Calculated properties

GGA-PBE predicts that rhombohedral MnS (R-3m) has a largest atomic spin magnetic moment of 3.957 μB. Experiment gives MnS (α, Fm-3m) an ordered moment of 5 μB (for Mn, low temperature, neutron diffraction).